Within r2SCAN+rVV10, the etch step F2(g) → F (on a further Si) + F (on the site's neighbour Si and the site's own Sn), with the surface's Si-Sn (the named bond) parted (the first reaction of F2 near the Sn-Si back bond of (*Si)2SnF2; once the site has reacted with 1 F2; Sn in place of the reacting Si atom) on fluorine-passivated Si(100)-2×1 surface with one fluorine atom on each dimer atom (1.18 nm² supercell) (remark: the saddle may be that of another motion) is found to have a change in outward dipole moment per cell from the initial surface to the transition state of 0.04 e Å and a TS Hirshfeld charge (reacting Si atom) of -0.03 e.
Migration of the boron interstitial in orthorhombic SiTi [Pnma] (fastest direction: [010]) was studied in r2SCAN+rVV10 + harmonic transition-state theory on rescaled r2SCAN geometries and vibrations (remark: not checked against measurements; most of the impurity would be trapped at vacancies, so a measured diffusivity would be lower), where its log10 diffusivity (m²/s, T = 100 °C) equals -30.2, its log10 diffusivity (m²/s, T = 400 °C) equals -19.6, its log10 diffusivity (m²/s, T = 800 °C) equals -14.7, its diffusion activation energy Q (from the slope of the Arrhenius plot at 400 °C) equals 1.76 eV and its log₁₀[D₀/(m² s⁻¹)] at 400 °C equals -6.4.
Within r2SCAN+rVV10, the etch reaction ZnCl2(s) + TMEDA(g) → ZnCl2(TMEDA)(g) (TMEDA = tetramethylethylenediamine) of ZnCl2 (bulk) [Pna21] is found to have an overall reaction energy, normalized per atom removed of -0.37 eV.
Within transition-state theory on r2SCAN+rVV10, the reaction [C4H9S]* + Ru(tmm)(CO)3 → [C4H9S]Ru(tmm)(CO)2* + CO (Ru(tmm)(CO)3 = tricarbonyl(trimethylenemethane)ruthenium) at a full inhibitor layer of butanethiol (bound by BuSH + OH* → C4H9S* + H2O; 5.6 per nm²), less one molecule per cell, on model native oxide of Cu: Cu2O(100), bridging OH coverage 5.6 per nm² (A = 1.43 nm², P = 10 Pa) (remark: not checked against measurements; from a constrained structure, not a true saddle; with estimated vibrations) is found to have a log10 of the attempt frequency for reaction from the adsorbed state in s⁻¹ at 250 °C of 12.4 and a log10 of the rate constant from the adsorbed state in s⁻¹ at 250 °C of -26.2.
Within harmonic transition-state theory on RPBE//rev-vdW-DF2, the reaction BH2Cl* → BH2* + Cl* on Co(0001) is found to have a log₁₀ of the forward rate constant k_f (s⁻¹) at 200 °C of 10.1, a log₁₀ of the forward rate constant k_f (s⁻¹) at 300 °C of 10.6, a log₁₀ of the forward rate constant k_f (s⁻¹) at 400 °C of 11.0, a log10 of the backward rate constant in site⁻¹ s⁻¹ at 300 °C and unit coverages of 8.0 and a log10 of the reactive uptake coefficient per gas-surface collision at T = 300 °C of 0.0.
Within transition-state theory on HSE06-D3(BJ)//r2SCAN+rVV10, the reaction O-H* + MoCl5 → O-MoCl4* + HCl at a full inhibitor layer of ethanol (bound by EtOH + OH* → C2H5O* + H2O; 3.4 per nm²), less one molecule per cell, on amorphous SiO2 with 4.1 OH per nm² (1.45 nm² cell, gas at 10 Pa) (remark: not checked against measurements; from a constrained structure, not a true saddle; one patch of a glass that a learned potential made; the slab has a lower form; with estimated vibrations) is found to have a log10 of the net turnover frequency in s⁻¹ at 250 °C, neglecting competing reactions of 2.9, a log10 of the net turnover frequency in s⁻¹ at 400 °C, neglecting competing reactions of 2.1 and a log10 of the net turnover frequency in s⁻¹ at 550 °C, neglecting competing reactions of 1.7.
A Zn atom (bonded to 4 O; 2.75 Å from the defect) at an O vacancy holding two H (charge +2; as one H on metal and a hydroxyl; the missing O was bonded to 1 Ga and 3 Zn; nearest metals Ga at 1.8 Å, Zn at 2.1 Å, Zn at 2.3 Å, Zn at 2.8 Å and Zn at 3.3 Å) in amorphous 1:3:6 indium-gallium-zinc oxide was studied in DFT-r2SCAN (remark: such values missed their lab check; a learned potential made the glass; the structure isn't a minimum in HSE06), where its ⁶⁷Zn quadrupole coupling constant (C_Q) equals 19.1 MHz and its quadrupole asymmetry parameter η equals 0.50.
HfI4 adsorbed on a full inhibitor layer of 3-hexyne (bound by hexyne → C6H9* + ½ H2; 3.2 per nm²) on bare Ru(0001) surface (1.57 nm² surface unit cell) was studied in optB88-vdW//r2SCAN+rVV10 (remark: not checked against measurements), where its energy change on adsorption of the intact molecule (negative if bound) equals -0.73 eV.
Within BEEF-vdW + harmonic transition-state theory on rescaled rev-vdW-DF2 geometries and vibrations, outward diffusion of F at the Al/Ni-terminated NiAl(110) surface (1.4 F atoms/nm², from its most stable site 2.15 to 4.3 Å deep to that up to 2.15 Å deep) (remark: not checked against measurements) is found to have a lg(k/s⁻¹) at 200 °C of 10.5, a lg(k/s⁻¹) at 300 °C of 10.9 and a lg(k/s⁻¹) at 400 °C of 11.2.
Within HSE06 on r2SCAN geometries, an O atom (bonded to 3 Ga; 2.88 Å from the defect) at interstitial H (charge -1; as a hydroxyl; nearest metals Ga at 2.6 Å, Ga at 2.6 Å, Ga at 2.8 Å, Ga at 2.9 Å and Ga at 3.1 Å) in glassy Ga2O3 (remark: such values missed their lab check; a learned potential made the glass; metals trap two of the electrons, and in HSE06 such forms are almost never as stable as charge +1; includes a lasting rearrangement of the glass; the sign means little, as η is near 1) is found to have a ¹⁷O quadrupole coupling C_Q (eQV_zz/h) of 5.55 MHz.
An O atom (bonded to 4 In; to 3 In without the defect; 3.35 Å from the defect) at an O vacancy (charge 0; the missing O was bonded to 1 In, 1 Ga and 2 Zn; nearest metals Ga at 1.5 Å, In at 1.9 Å, Zn at 2.2 Å, Zn at 2.5 Å and In at 3.5 Å) in amorphous InGaZnO4 (cooled at 270 K/ps) was studied in DFT-r2SCAN (remark: not checked against measurements; a learned potential made the glass; with the core hole its sign may differ), where its O 1s binding energy shift in the initial-state approximation, relative to the O mean in the pristine film equals -0.10 eV and its initial-state contribution to the O 1s binding energy shift, referenced to the same atom with no defect present equals 0.01 eV.
Within DFT-r2SCAN, a Zn atom (bonded to 4 O; 3.64 Å from the defect) at interstitial H (charge +1; as a hydroxyl; nearest metals Ga at 2.4 Å, Ga at 2.6 Å, In at 2.6 Å, Ga at 2.8 Å and Ga at 2.9 Å) in amorphous 1:4:1 indium-gallium-zinc oxide (remark: such values missed their lab check; a learned potential made the glass; includes a lasting rearrangement of the glass) is found to have a ⁶⁷Zn quadrupole coupling constant (C_Q) of 21.5 MHz and a quadrupole asymmetry parameter η of 0.53.
Ga on N's site in wurtzite GaN [P63mc] (charge -1, spin 1/2, about Cs symmetry, nucleus: Ga with 4 N at 1.91 to 1.95 Å, 4.94 Å from the atom with the most spin, mean of 2 alike) was studied in DFT-HSE06 (remark: the isotropic part lacks core polarization), where its smallest-magnitude principal value of the ⁶⁹Ga hyperfine tensor equals 29.8 MHz, its middle principal value of A(⁶⁹Ga) by magnitude equals 30.2 MHz and its largest-magnitude principal value of the ⁶⁹Ga hyperfine tensor equals 37.8 MHz.
Titanium at a substitutional copper site at the extrinsic stacking fault on the (111) plane in cubic Cu [Fm-3m] was studied in PBEsol on r2SCAN geometries (remark: not checked against measurements), where its ΔE_seg (site adjacent to the fault plane, nearest position, negative = segregation favored) equals -0.030 eV.
Within harmonic transition-state theory on rev-vdW-DF2, CH3NC(CH3)NCH2* → CH3CNCH3* + CH2N* on Al/Sc-terminated Al3Sc(111) (remark: this method missed its lab check on barriers) is found to have a log₁₀ of the forward rate constant k_f (s⁻¹) at 200 °C of 4.0, a log₁₀ of the forward rate constant k_f (s⁻¹) at 300 °C of 5.4, a log₁₀ of the forward rate constant k_f (s⁻¹) at 400 °C of 6.4, a log10 of the backward rate constant in site⁻¹ s⁻¹ at 300 °C and unit coverages of 3.3 and a log10 of the reactive uptake coefficient per gas-surface collision at T = 300 °C of 0.0.
the gas-phase dissociative ionization e⁻ + Hf(NMe2)3(NEtMe) → Hf(NMe2)2(NEtMe)⁺ + NMe2 + 2 e⁻ was studied in r2SCAN-D4//ωB97X-D3(BJ) (remark: not checked against measurements), where its thermochemical reaction threshold ΔE(0 K) equals 9.07 eV.